Computed values

compound; symmetry; case; theory; remark; result; experimental value
LiSc4Ru2; R-3m, no. 166; -; LDA; -; enthalpy of formation -0.4 eV atom⁻¹; -
C2H2BClF3N; P-1, no. 2; at 0.5 gigapascals; r2SCAN+D3(BJ)-ATM; -; theoretical direct band gap 5.059 eV; -
MgZrPdCd; F-43m; -; r²SCAN; -; bulk modulus 106 GPa; -
BaFeGeO6; P312; -; rSCAN; -; "density of states within about 0.2 eV of the Fermi energy 0.534 states/eV per atom; electron spin polarization in an energy window around EF 78.07 %; largest on-site spin moment 2.380 Bohr magnetons"; -
Cu3AsS3Se; Cm, no. 8; ε_biax = -1.5% in the (010) plane; HSE06; doubtful; theoretical electronic band gap 0.5 eV; -
Fe2P; I4/mcm, no. 140; -; PBEsol+DMFT; -; "maximum dynamically screened moment of a d shell in the paramagnetic state 0.902 Bohr magnetons; largest instantaneous d-shell magnetic moment 1.896 Bohr magnetons; ratio of the quasiparticle effective mass to the band mass 2.369"; -
ThPb; P4/mmm; -; PBEsol+SOC; -; enthalpy of formation -0.4 eV atom⁻¹; -
Y2O2Te; I4/mmm, no. 139; ε_biax = +1% in the (110) plane; PET-OMat-S (machine-learned potential); -; volume per atom 20 A^3/atom; -
BiVF6; R-3, no. 148; -; HSE06; doubtful: two programs disagree under PBEsol; volume per atom 17 A^3/atom; -
YInMn2O7; Imma, no. 74; -; r2SCAN+rVV10; -; enthalpy of formation -2.5 eV atom⁻¹; -
La2Y4Au4ZnAgIn6; Imm2, no. 44; -; r²SCAN; -; density of states within about 0.4 eV of the Fermi energy 0.442 states/eV per atom; -
SrGe3Te4; Pm, no. 6; -; HSE06; -; "optical absorption threshold at 10 per micron 1.369 eV; R(589 nm) 46.65 %; refractive index at 589 nm 4.148; absorption index k at 589 nm 2.144; refractive index at 193 nm 1.352; absorption index k at 193 nm 2.117"; -
Sr3Bi2Se6; R-3m; -; MACE-MPA-0+D3(BJ) (machine-learned potential); -; volume per atom 29 A^3/atom; -
Mo2S3Te; -; two-dimensional (2D) nanosheet; r2SCAN+rVV10; doubtful; E_vac − E_CBM 4.7 eV; -
BaAl2SnO6; P4/mmm, no. 123; -; HSE06; doubtful; theoretical electronic band gap 0.5 eV; -
W3MoS8; Imm2, no. 44; ε_biax = -1% in the (010) plane; LDA; doubtful; electron band mass 0.55 m₀; -
CaMg6La; P-6m2; -; PBEsol+U; -; volume per atom 27 A^3/atom; -
W2CrMo; P4/mmm, no. 123; -; r²SCAN; -; enthalpy of formation 0.1 eV atom⁻¹; -
Sr2YFeO6; Fm-3m, no. 225; -; r²SCAN; doubtful; harmonic mean of the directional hole effective masses 1.345 m₀; -
Li2SOH2; Pm, no. 6; -; RPA@r2SCAN; -; relative energy E_rel (reference: Pmn21 ordering) 35.30 meV atom⁻¹; -
MnFeCo3Ni2Pd; C2/c, no. 15; -; PET-OMat-S (machine-learned potential); -; bulk modulus 170 GPa; -
ε-In2S3; -; -0.75% axial strain in the [0001] direction; PET-OMat-S (machine-learned potential); -; "strain energy per atom 0.320 meV atom⁻¹; uniaxial stress (+ tensile, − compressive) -0.586 GPa"; -
WIr4Ag3; I4/mmm; -; HSEsol; -; theoretical electronic band gap 0.0 eV; -
Ta2Ni; I4/mmm; on the lattice of Ta2Pt; HSE06; -; theoretical electronic band gap 0.0 eV; unstrained Ta2Ni (C16, I4/mcm): band gap 0 eV (a metal, no gap)
TaV3Co4Ge4; Pm, no. 6; -; MACE-MPA-0 (machine-learned potential); -; lowest zone-center optical phonon frequency (negative if imaginary) 72.30 cm-1; -
MgTiS3; C2/c, no. 15; -; GGA-PBEsol; -; enthalpy of formation -1.2 eV atom⁻¹; -
Li3AgI4; Amm2, no. 38; -; GGA-PBEsol; -; bulk modulus 19 GPa; -
C7H6N4Te; P-1, no. 2; -; TASK; doubtful; electron band mass 3.87 m₀; -
Fe3Ir; Immm, no. 71; -; GGA-PBEsol; -; enthalpy of formation 0.0 eV atom⁻¹; -
Y4H11F; Cm, no. 8; -; PET-MAD-S 1.6 (machine-learned potential); without LO-TO splitting; maximum zone-center phonon frequency (no LO-TO splitting) 1467 cm-1; -
Pb2MnGa2O6; R-3m; at 5 GPa; r²SCAN; -; net spin moment 0.4 Bohr magnetons per atom; -
Y6CoBiSb; P-6, no. 174; -; LDA; doubtful: the average over energy may be far from the value at the Fermi level itself, and can even change the other way; density of states within about 0.2 eV of the Fermi energy 1.335 states/eV per atom; -